DFT results

When AgBi2SbO6 (R3) is calculated with r2SCAN shifted to the HSE06 gap, the static index of refraction (electronic only) is 2.27, the electronic contribution to the dielectric constant is 5.14, the optical constant n at 589 nm is 2.36, the birefringence in the long-wavelength limit is 0.044, the birefringence Δn at 589 nm is 0.056 and the Abbe value is 19.
We ran DFT (r2SCAN) on YMg3Ni (P21/m) and found that its elastic constant C11 is 90.9 GPa, its elastic constant C12 is 28.8 GPa, its elastic constant C13 is 36.0 GPa, its elastic constant C22 is 101 GPa, its elastic constant C23 is 22.5 GPa and its elastic constant C33 is 108 GPa.
When Tl3BiPu3Se8 (R-3m) is calculated with r2SCAN+rVV10, the Tl 6s electron count per atom (filled states) is 1.9, the occupied Tl 6s band centre relative to EF is -4.73 eV, the Tl 6p electron count per atom (filled states) is 0.9, the Bi 6s electron count per atom (filled states) is 2.0, the occupied Bi 6s band centre relative to EF is -10.29 eV and the Bi 6p electron count per atom (filled states) is 2.2.
We ran DFT (r2SCAN) on Sr2PtCuGa4 (Amm2) and found that its average Bader volume per Sr atom is 19.8 Å³, its average Bader volume per Pt atom is 26.0 Å³, its average Bader volume per Cu atom is 17.6 Å³ and its average Bader volume per Ga atom is 21.7 Å³.